Simulation summary

[r2SCAN on r2SCAN+rVV10 geometries] W(110), with half a layer of O in threefold hollows (2×1), C atom (in CO; bonded to O, and to 3 W of the surface) of reacted Mo(CO)6 (split into C5MoO5 (on O) and CO (on W)), coverage 0.88 per nm² (remark: other products may be lower): ground-state partial charge on C from Bader analysis = 0.57 e, Bader charge on core-ionised C, counting the hole's positive charge = -0.12 e, adsorbate Bader electron gain in the core-hole state (overstates charge transfer) = 1.14
[r2SCAN on r2SCAN+rVV10 geometries] amorphous SiO₂ (OSiMe3: 2.1 nm⁻², OH: 2.1 nm⁻²), C atom (in C5H10O2; bonded to 2 O and C, and to C of the surface) of reacted tBuCOOH (turned into C6H13O2 (with CH3 from the slab, on Si)), coverage 0.69 per nm² (remark: one small patch, and a learned potential made the glass; the surface is metastable, as it has a lower form; other products may be lower): ground-state partial charge on C from Bader analysis = 1.04 e, Bader charge on core-ionised C, counting the hole's positive charge = -0.02 e, adsorbate Bader electron gain in the core-hole state (overstates charge transfer) = 0.61
[r2SCAN on r2SCAN+rVV10 geometries] hydroxylated (1̄11) surface of monoclinic HfO₂ (2.3 terminal OH/nm², 2.3 bridging OH/nm², 2.3 H₂O/nm²), C atom (in C12H33HfN4; bonded to 2 H, N and C; one of 4 alike) of reacted Hf(NEtMe)4 (turned into C12H33HfN4 (with H from the slab, on Hf and O)), coverage 0.76 per nm² (remark: other products may be lower): ground-state partial charge on C from Bader analysis = 0.40 e, Bader charge on core-ionised C, counting the hole's positive charge = -0.73 e, adsorbate Bader electron gain in the core-hole state (overstates charge transfer) = 0.14, range of initial-state C 1s core-level shifts among like atoms (max − min) = 0.67 eV
[r2SCAN on r2SCAN+rVV10 geometries] bare Ir(111) slab, C atom (bonded to 3 H and C; C-C 1.49 Å; one of 4 alike) of intact adsorbed Ir(acac)3, coverage 0.63 per nm²: ground-state partial charge on C from Bader analysis = -0.02 e, Bader charge on core-ionised C, counting the hole's positive charge = -1.15 e, adsorbate Bader electron gain in the core-hole state (overstates charge transfer) = 0.62, range of initial-state C 1s core-level shifts among like atoms (max − min) = 0.40 eV
[r2SCAN on r2SCAN+rVV10 geometries] bare TiN(100), C atom (in C4H12NSi; bonded to N and 3 C) of the adsorbed product of the step SiH2(NHtBu)2 → SiH2(NHtBu)* + NHtBu*, coverage 0.86 per nm² (remark: the program warned about the relaxation's electronic state; the product may have lower forms): ground-state partial charge on C from Bader analysis = 0.43 e
[r²SCAN] 4H-SiC (P63mc), P on C's site next to a vacancy of Si, 4H polytype, charge -3, on the Si site with 4 C at 1.88 to 1.89 Å and the C site with 4 Si at 1.89 Å: C Bader charge averaged over 3 atoms located 2.4 Å from the center of the defect = -2.62 e, Si Bader charge averaged over 3 atoms located 2.6 Å from the center of the defect = 2.54 e, Si Bader charge averaged over 6 atoms located 3.1 Å from the center of the defect = 2.75 e, Si Bader charge averaged over 3 atoms located 3.6 Å from the center of the defect = 2.73 e
[r2SCAN on r2SCAN+rVV10 geometries] bare Pd(111), C atom (bonded to H and 2 C, and to 2 Pd of the surface) of intact adsorbed Ru(EtCp)2, coverage 0.95 per nm² (remark: partly dissociated, with a bond stretched by over 18%): ground-state partial charge on C from Bader analysis = -0.16 e, Bader charge on core-ionised C, counting the hole's positive charge = -1.13 e, adsorbate Bader electron gain in the core-hole state (overstates charge transfer) = 0.91
[r2SCAN on r2SCAN+rVV10 geometries] hydroxylated w-ZnO(0001) with a bridging OH coverage of 5.6 nm⁻², C atom (in C2H5O; bonded to 2 H, O and C) of the adsorbed product of the step OH* + EtOH → OEt* + H2O, coverage 0.92 per nm² (remark: the slab has an unscreened polarization field; the product may have lower forms): ground-state partial charge on C from Bader analysis = 0.58 e, Bader charge on core-ionised C, counting the hole's positive charge = -0.53 e, adsorbate Bader electron gain in the core-hole state (overstates charge transfer) = 0.18
[r2SCAN on r2SCAN+rVV10 geometries] bare (101) surface of anatase TiO₂, C atom (in C6H14N; bonded to H, N and 2 C; C-N 1.48 Å, C-C 1.53 Å) of the adsorbed product of the step SiH3* → SiH2* + H* (earlier: SiH3(NiPr2) dissociates at its bond to NiPr2), coverage 0.86 per nm² (remark: the product may have lower forms): ground-state partial charge on C from Bader analysis = 0.38 e, Bader charge on core-ionised C, counting the hole's positive charge = -0.70 e, adsorbate Bader electron gain in the core-hole state (overstates charge transfer) = 0.26
[r2SCAN on r2SCAN+rVV10 geometries] F/Si(100)-(2×1) (1 ML, one F per dimer atom), C atom (in C4F5; bonded to 2 F and C; C-F 1.30 to 1.31 Å, C-C 1.34 Å) of reacted hexafluorobutadiene (split into C4F5 (on Si) and F (on Si)), coverage 0.85 per nm² (remark: other products may be lower): ground-state partial charge on C from Bader analysis = 1.01 e
[r2SCAN on r2SCAN+rVV10 geometries] clean (100) facet of the cubic polymorph of TaN (distorted structure), C atom (bonded to 3 H and C; one of 4 alike) of intact adsorbed Si(OEt)4, coverage 0.65 per nm² (remark: the thin slab distorts; the surface is metastable, as it has a lower form; the hole is probably overscreened in this small cell): Bader charge on core-ionised C, counting the hole's positive charge = -1.12 e, adsorbate Bader electron gain in the core-hole state (overstates charge transfer) = 0.47
[r2SCAN on r2SCAN+rVV10 geometries] hydroxylated (0001) surface of α-Al₂O₃ with a bridging OH density of 15.3 nm⁻², C atom (in a molecule with no bond to the surface; bonded to H and 2 N; C-N 1.33 to 1.35 Å) of intact adsorbed 1,2,4-triazole, coverage 0.73 per nm²: ground-state partial charge on C from Bader analysis = 1.07 e, Bader charge on core-ionised C, counting the hole's positive charge = -0.22 e, adsorbate Bader electron gain in the core-hole state (overstates charge transfer) = 0.08
[r2SCAN on r2SCAN+rVV10 geometries] bare Ag(111) slab, C atom (in C2H5Zn; bonded to 2 H, C and Zn) of the adsorbed product of the step ZnEt2 → ZnEt* + Et*, coverage 0.87 per nm² (remark: the product may have lower forms): ground-state partial charge on C from Bader analysis = -0.30 e, Bader charge on core-ionised C, counting the hole's positive charge = -1.12 e, adsorbate Bader electron gain in the core-hole state (overstates charge transfer) = 0.72
[r2SCAN on r2SCAN+rVV10 geometries] hydroxylated hexagonal La₂O₃(0001) (10.0 OH/nm²), C atom (in C2H5Zn; bonded to 3 H and C) of the adsorbed product of the step O-H* + ZnEt2 → O-ZnEt* + C2H6, coverage 0.83 per nm² (remark: one of several forms of this termination; the surface is metastable, as it has a lower form; the product may have lower forms; a little less sure, as it converged slowly): Bader charge on core-ionised C, counting the hole's positive charge = -1.05 e, adsorbate Bader electron gain in the core-hole state (overstates charge transfer) = 0.11
[r2SCAN on r2SCAN+rVV10 geometries] Ru(0001) with a quarter monolayer of atomic oxygen adsorbed at hcp hollows in a (2×2) arrangement, C atom (in C12H9Co2O6; bonded to O and Co, and to Ru of the surface) of reacted dicobalt hexacarbonyl tert-butylacetylene (split into C12H9Co2O6 (on O and Ru) and H (on Ru)), coverage 0.57 per nm² (remark: other products may be lower): ground-state partial charge on C from Bader analysis = 0.81 e, Bader charge on core-ionised C, counting the hole's positive charge = 0.12 e, adsorbate Bader electron gain in the core-hole state (overstates charge transfer) = 1.00